At the PET-OMat-S (machine-learned potential) level, Hf2Zr2Ti3N7 (space group No. 160) shows an E_f of -1.77 eV atom⁻¹.
At the DFT-r2SCAN level, In3P2Sb (space group No. 25) shows an E_f of -0.28 eV atom⁻¹.
At the rVV10 level, Sn2ZnO3 (space group Pmn21) shows an E_f of -1.32 eV atom⁻¹.
At the DFT-HSE06 level, BaSrCuSi2O7 (space group No. 4) shows an E_f of -2.71 eV atom⁻¹.
According to MS-B86bl, Bi3CuGeSe7 (space group No. 173) (remark: doubtful: it includes the strain energy of another functional's geometry) has an E_f of -0.21 eV atom⁻¹.
According to r²SCAN+rVV10, manganese monogermanide (space group No. 191) (remark: doubtful: it includes the strain energy of another functional's geometry) has an E_f of -0.15 eV atom⁻¹.
Measurements on PdSi (Pnma) find a formation enthalpy of -54 kJ/mol, or -0.28 eV/atom. At the DFT-HSE06 level, MnP-type palladium monosilicide (remark: doubtful: it includes the strain energy of another functional's geometry) shows an E_f of -0.65 eV atom⁻¹.
According to WC, PdAsS (space group No. 198) (remark: doubtful: it includes the strain energy of another functional's geometry) has an E_f of -0.40 eV atom⁻¹.
According to DFT (LDA), V2Sn3Te10 (space group No. 12) (remark: doubtful: it includes the strain energy of another functional's geometry) has an E_f of -0.17 eV atom⁻¹.
According to DFT-PBEsol, Ca8Pd3Au3Zn2 (space group No. 42) has an E_f of -0.61 eV atom⁻¹.
According to DFT-HSE06, Ca4AgAu2Bi (space group R-3m) has an E_f of -0.68 eV atom⁻¹.
According to BEEF-vdW, HfZrTiNi4As3P (space group No. 6) (remark: doubtful: it includes the strain energy of another functional's geometry) has an E_f of -0.76 eV atom⁻¹.
At the BEEF-vdW level, Hf2ZrW3N6 (space group P3) shows an E_f of -0.93 eV atom⁻¹.
At the PBEsol+SOC level, MgTaRh2 (space group No. 123) shows an E_f of -0.53 eV atom⁻¹.
According to DFT-HSE06, Hg3CdSeSTe2 (space group Pm) (remark: doubtful: it includes the strain energy of another functional's geometry) has an E_f of -0.34 eV atom⁻¹.
At the DFT-HSE06 level, AgInSeTe (space group No. 9) shows an E_f of -0.48 eV atom⁻¹.
According to r²SCAN+SOC, Rh2In2Sn (space group No. 127) (remark: doubtful: it includes the strain energy of another functional's geometry) has an E_f of -0.35 eV atom⁻¹.
According to DFT-PBEsol, In4GaAs2Sb3 (space group No. 44) has an E_f of -0.10 eV atom⁻¹.
According to PET-OMat-S (machine-learned potential), Nb3WMo2 (space group No. 8) has an E_f of -0.08 eV atom⁻¹.
At the DFT-r2SCAN level, In2Al3GaN2As4 (space group P1) (remark: doubtful: it includes the strain energy of another functional's geometry) shows an E_f of -0.47 eV atom⁻¹.
According to DFT-HSE06, Ba4SiGe (space group No. 166) (remark: doubtful: it includes the strain energy of another functional's geometry) has an E_f of -0.45 eV atom⁻¹.
According to rVV10, Hf2ZrTaFe8 (space group No. 156) (remark: doubtful: it includes the strain energy of another functional's geometry) has an E_f of -0.27 eV atom⁻¹.
According to DFT-PBEsol, lead zirconium oxide (space group No. 148) (remark: doubtful: it relaxed to a cell whose proportions differ from the given one's by over 8%) has an E_f of -2.53 eV atom⁻¹.
At the DFT-PBEsol level, Hf6AlN (space group No. 148) shows an E_f of -0.58 eV atom⁻¹.
At the DFT-HSE06 level, HfZr2TiS2O6 (space group No. 5) shows an E_f of -2.81 eV atom⁻¹.
At the DFT-PBEsol level, YH2Cl (space group No. 191) shows an E_f of -1.13 eV atom⁻¹.
Measurements on CsHO (α) find a formation enthalpy of -416.7 kJ/mol, or -1.44 eV/atom (298 K). According to DFT-r2SCAN, CsHO (space group No. 62) has an E_f of -1.41 eV atom⁻¹.
At the DFT-HSE06 level, BaSrIn4O8 (space group No. 6) shows an E_f of -2.00 eV atom⁻¹.
According to DFT (LDA), Li2BaSiSTeSe2 (space group No. 8) has an E_f of -1.22 eV atom⁻¹.
At the DFT-PBEsol level, InAlS2 (space group No. 2) shows an E_f of -0.80 eV atom⁻¹.
According to DFT-HSE06, Pt2Ni3Cu5 (space group No. 187) has an E_f of 0.05 eV atom⁻¹.
According to DFT-PBEsol, Li4HfTi3Rh4Pb4 (space group No. 215) has an E_f of -0.45 eV atom⁻¹.